Computed values

* bare GaN(10-10), surface Ga atom (bonded to 3 N, and to F of the adsorbate; 0.1 Å below the adsorbate-free surface's top heavy atom; Ga-N 1.89 to 1.99 Å, Ga-adsorbate F 1.92 Å) beside intact adsorbed WF6, coverage 1.01 per nm²: PBEsol ΔSCF on r2SCAN+rVV10 geometries (remark: its lab check passed, but had no case like this; partly dissociated, with a bond stretched by over 18%) core-level Ga 2p3/2 binding-energy shift (relative to the substrate's own line) 1.09 eV
* clean GaAs(110), surface Ga atom (bonded to 3 As, and to F of the adsorbate; 0.3 Å below the adsorbate-free surface's top heavy atom; one of 4 alike) beside reacted SF6 (split into F3S (with no bond to the surface) and 3 × F (on Ga)), coverage 0.74 per nm²: HSE06 ΔSCF on r2SCAN+rVV10 geometries (remark: its lab check passed, but had no case like this; other products may be lower) core-level Ga 2p3/2 binding-energy shift (relative to the substrate's own line) 0.40 eV